Computed values

[r²SCAN] orthorhombic Ti3Nb13 (space group Amm2): a = 6.588 Å, unit-cell parameter b = 9.293 Å, length of lattice vector c = 9.322 Å
[HSE] orthorhombic ordered Rb0.5Li0.5Br (space group Immm): a = 4.328 Å, unit-cell parameter b = 7.591 Å, length of lattice vector c = 15.64 Å, ρ_calc = 3.261 g/cc, nearest-neighbor distance averaged over all atoms = 2.766 Å, shortest interatomic distance = 2.506 Å
[r²SCAN] rhombohedral Sc2MnMoO6 (space group R3): a = 5.306 Å, length of lattice vector c = 14.25 Å, ρ_calc = 4.829 g/cc, nearest-neighbor distance averaged over all atoms = 2.056 Å, avg. distance from Sc to its 6 NNs = 2.134 Å
[r²SCAN] monoclinic ordered Ga0.25Al0.75Sb (space group Pm), Si on the Ga site (Si_{Ga}), 1/4 substitution: a = 7.162 Å, unit-cell parameter b = 4.347 Å, length of lattice vector c = 7.536 Å, mean dopant-site bond length (CN = 4) = 2.649 Å, relative change in volume per atom = 0.041 %
[r²SCAN] tetragonal ScZn2Ga2 (space group I4/mmm), Al on the Ga site (Al_{Ga}), 1/10 substitution: a = 3.942 Å, length of lattice vector c = 10.86 Å, mean dopant-site bond length (CN = 5) = 2.479 Å, relative change in volume per atom = 0.313 %
[r²SCAN] Ruddlesden-Popper distrontium titanate (space group I4/mmm), Sc on the Sr site (Sc_{Sr}), 1/10 substitution: a = 3.884 Å, length of lattice vector c = 12.53 Å, mean dopant-site bond length (CN = 9) = 2.568 Å, relative change in volume per atom = -0.666 %
[r²SCAN] tetragonal BaPtGa3 (space group I4mm): a = 4.512 Å, length of lattice vector c = 10.71 Å, ρ_calc = 8.246 g/cc, nearest-neighbor distance averaged over all atoms = 2.734 Å, shortest interatomic distance = 2.570 Å
[GGA-PBEsol] Ta3Mo, slab cut parallel to the (001) plane, ~11 Å thick ({332} of the parent cubic lattice): a = 4.583 Å, unit-cell parameter b = 5.377 Å, nearest-neighbor distance averaged over all atoms = 2.669 Å, out-of-plane distance between the outermost atoms = 9.810 Å
[HSE] orthorhombic BeZnTe2 (space group Pmc21): a = 4.136 Å, unit-cell parameter b = 7.213 Å, length of lattice vector c = 6.840 Å
[r²SCAN] cubic AuInSb (space group F-43m): a = 6.719 Å, ρ_calc = 9.495 g/cc, nearest-neighbor distance averaged over all atoms = 2.909 Å, shortest interatomic distance = 2.909 Å
[r²SCAN] spinel GeCu2O4 (space group I41/amd), Se substituting for O, 1 in 16: a = 5.603 Å, length of lattice vector c = 10.62 Å, mean dopant-site bond length (CN = 3) = 2.295 Å, relative change in volume per atom = 9.758 %
[r²SCAN] GeSi5 (space group Pmn21), Ga substituting for Ge, 1 in 4: a = 3.871 Å, unit-cell parameter b = 11.60 Å, length of lattice vector c = 5.498 Å, mean dopant-site bond length (CN = 4) = 2.391 Å, relative change in volume per atom = 0.163 %
[r²SCAN] HfRh3Ge2 (space group P63/mmc): a = 4.243 Å, length of lattice vector c = 11.65 Å, ρ_calc = 11.56 g/cc, nearest-neighbor distance averaged over all atoms = 2.574 Å, shortest interatomic distance = 2.480 Å
[GGA-PBEsol] quadruple perovskite CeMn4Cu3O12: a = 7.210 Å
[r²SCAN] tetragonal Hf3Si2 (space group P4/mbm), Al on the Si site (Al_{Si}), 1/12 substitution: a = 7.043 Å, length of lattice vector c = 3.638 Å, mean dopant-site bond length (CN = 9) = 2.774 Å, relative change in volume per atom = 0.596 %
[r²SCAN] cubic Cu6InO8 (space group Fm-3m): a = 9.130 Å
[r²SCAN] AlB2-type magnesium diboride (space group P6/mmm), Ag on the Mg site (Ag_{Mg}), 1/24 substitution: a = 3.071 Å, length of lattice vector c = 3.516 Å, mean dopant-site bond length (CN = 12) = 2.534 Å, relative change in volume per atom = 0.308 %
[r²SCAN] rock-salt SnSe (space group Fm-3m), Mn substituting for Sn, 1 in 16: a = 5.991 Å, mean dopant-site bond length (CN = 6) = 2.832 Å, relative change in volume per atom = -1.530 %
[r²SCAN] Ba4SrInGa5 (space group P-6m2), Si substituting for Ga (3-fold site), 1 in 20: a = 5.990 Å, length of lattice vector c = 10.88 Å, mean dopant-site bond length (CN = 3) = 2.609 Å, relative change in volume per atom = -0.544 %
[r²SCAN] AsTe2 (space group C2/m), Cl substituting for Te (3-fold site), 1 in 24 (remark: doubtful: the cell's symmetry or starting geometry may have kept it from a lower structure): a = 15.21 Å, unit-cell parameter b = 4.077 Å, length of lattice vector c = 6.200 Å
[r²SCAN] Zr2IrPtGaAl (space group Amm2): a = 6.164 Å, unit-cell parameter b = 4.400 Å, length of lattice vector c = 7.622 Å, ρ_calc = 10.71 g/cc, nearest-neighbor distance averaged over all atoms = 2.679 Å, avg. distance from Pt to its 11 NNs = 2.883 Å
[GGA-PBEsol] full-Heusler MnCo2Si, Cd on the Mn site (Cd_{Mn}), 12.5% Cd-doped: a = 5.591 Å, mean dopant-site bond length (CN = 8) = 2.501 Å, relative change in volume per atom = 1.659 %
[r²SCAN] Fe5B2Si (space group I4/mcm), Ag substituting for Si, 1 in 4: a = 5.588 Å, length of lattice vector c = 10.38 Å, mean dopant-site bond length (CN = 10) = 2.509 Å, relative change in volume per atom = 2.852 %
[r²SCAN] orthorhombic Mg3MnO4 (space group Pmmm): a = 3.001 Å, unit-cell parameter b = 4.261 Å, length of lattice vector c = 6.048 Å
[r²SCAN] monoclinic ordered In0.6Ga0.4P (space group C2), Ge on the P site (Ge_{P}) (site 1 of 3), 1/15 substitution: a = 12.80 Å, unit-cell parameter b = 5.717 Å, length of lattice vector c = 9.058 Å, mean dopant-site bond length (CN = 4) = 2.509 Å, relative change in volume per atom = 0.866 %
[r²SCAN] trigonal Ta2NbSi3C6 (space group P3m1): a = 3.212 Å, length of lattice vector c = 16.39 Å
[r²SCAN] rhombohedral CaMgY2Au4 (space group R-3m): a = 4.974 Å, length of lattice vector c = 24.34 Å
[r²SCAN] HfW2RuO8 (space group Cmm2): a = 6.870 Å, unit-cell parameter b = 6.891 Å, length of lattice vector c = 5.786 Å, ρ_calc = 9.399 g/cc, nearest-neighbor distance averaged over all atoms = 1.967 Å, shortest interatomic distance = 1.931 Å
[HSE] orthorhombic LaGaSe2 (space group Pmc21): a = 4.248 Å, unit-cell parameter b = 5.847 Å, length of lattice vector c = 7.975 Å, ρ_calc = 6.147 g/cc, nearest-neighbor distance averaged over all atoms = 2.680 Å, shortest interatomic distance = 2.485 Å
[r²SCAN] hexagonal LiBaP (space group P-6m2), La on the Ba site (La_{Ba}), 1/8 substitution: a = 4.384 Å, length of lattice vector c = 4.469 Å, mean dopant-site bond length (CN = 12) = 3.306 Å, relative change in volume per atom = -2.483 %
[GGA-PBEsol] UIr2 (space group Fd-3m), La substituting for U, 1 in 8: a = 7.459 Å, mean dopant-site bond length (CN = 16) = 3.179 Å, relative change in volume per atom = 1.166 %
[r²SCAN] tetragonal Nb2Fe (space group I4/mcm): a = 6.000 Å, length of lattice vector c = 5.181 Å